Simulation summary

- BaCa2Br6 (P-31m, No. 162): DFT (LDA) electron effective mass 0.34 electron masses
- InBN2 (P-4m2, No. 115), -1.5% [001] uniaxial strain: hybrid DFT (HSE06) calculated smallest direct gap 2.100 eV